DFT results

compound  space group  method  E(VB) − E(VB−1) [eV]
Ca2BiSbO6  R3, no. 146  DFT (r2SCAN)  1.13